Computed values

| Crystal | Space group | System | Functional | γ<sub>surf</sub> [J/m2] |
|---|---|---|---|---|
| Zr<sub>3</sub>P | No. 86 | (120) surface plane | DFT (r2SCAN) | 1.9 |
| Th<sub>5</sub>CSb<sub>3</sub> | No. 193 | (21-30) surface plane | DFT (r2SCAN) | 1.1 |
| alpha-BaAlF<sub>5</sub> | - | (111) surface plane | DFT (r2SCAN) | 0.5 |
| Sm<sub>2</sub>Fe<sub>15</sub>Co<sub>2</sub> | No. 8 | (310) surface plane | DFT (r2SCAN) | 2.0 |